Computed values

r2SCAN predicts that dissolved Zn in TiC (titanium carbide) in Fm3̄m, cubic (Δμi ≤ 0 and vacancy E_f ≥ 0 as the only bounds on the rich limits, no limits from other compounds) (remark: this method missed its lab check) has an equilibrium Ea for C-vacancy-assisted diffusion from the ground-state site, Ti-rich of 2.76 eV and a Q (V_C mechanism, equilibrium, C-rich, from the most stable site) of 3.56 eV.